Simulation summary

r²SCAN+rVV10 predicts that a rearranged form of bare β-Si3N4(0001), after replacing 2 N by 3 O at 2.7 places per nm² (1.50 nm² cell) (remark: a rebuilt layer, which a real surface needn't reach; from a provisional projection) has an ICOHP_avg,before of retained Si–N back bonds for surface Si that ends up bonded to 1 added O of -7.81 eV and a mean ICOHP of the intact Si–N back bonds after modification, for surface Si bonded to 1 added O of -8.25 eV.

r²SCAN+rVV10 gives initially bare GaN(10-10), after adsorbing 2.0 F per nm² (0.99 nm² cell) (remark: from a provisional projection) an ICOHP_avg,before of retained Ga–N back bonds for surface Ga that ends up bonded to 1 added F of -6.69 eV and a mean ICOHP of the intact Ga–N back bonds after modification, for surface Ga bonded to 1 added F of -5.60 eV.

r²SCAN+rVV10 gives AlN(10-10), with one OH on each top Al and one H on each top N, after adsorbing 2.2 HF per nm² (simulation cell with a 0.93 nm² cross-section parallel to the surface) (remark: a rebuilt layer, which a real surface needn't reach; from a provisional projection; the starting surface has a lower form) an ICOHP_avg,before of retained Al–N back bonds for surface Al that ends up bonded to 1 added F of -5.43 eV and a mean ICOHP of the intact Al–N back bonds after modification, for surface Al bonded to 1 added F of -4.91 eV.

r²SCAN+rVV10 gives initially bare TiN(100) after substitution of 8.4 N per nm², each by 2 O (simulation cell with a 0.71 nm² cross-section parallel to the surface) (remark: a rebuilt layer, which a real surface needn't reach; from a provisional projection) an ICOHP_avg,before of retained Ti–N back bonds for surface Ti that ends up bonded to 1 added O of -3.11 eV and a mean ICOHP of the intact Ti–N back bonds after modification, for surface Ti bonded to 1 added O of -3.27 eV.

r²SCAN+rVV10 gives bare TaN(100) in the cubic structure following chlorine adsorption, 15.6 × 10¹⁴ cm⁻² Cl added (simulation cell with a 0.77 nm² cross-section parallel to the surface) (remark: a rebuilt layer, which a real surface needn't reach; from a provisional projection; r2SCAN+rVV10's magnetism here may be an artefact; the slab may be too thin; the starting surface has a lower form) an ICOHP_avg,before of retained Ta–N back bonds for surface Ta that ends up bonded to 1 added Cl of -3.91 eV and a mean ICOHP of the intact Ta–N back bonds after modification, for surface Ta bonded to 1 added Cl of -3.97 eV.